First-principles data

Cu1 La1 Ni1 Sn2 in P4/nmm
functional: r2SCAN meta-GGA
mean interband ε2 from 800 to 2500 nm: 22